First-principles data

Calculations on rhombohedral SnAsSe3 in R3m with r2SCAN+rVV10 yield a formation energy of -0.23 eV/atom.